gas-phase dissociation SnMe3Ph⁺ → SnMe3⁺ + Ph by ωB97M-V//ωB97X-D3(BJ) (remark: not checked against measurements) => energy change on dissociation at 0 K 1.32 eV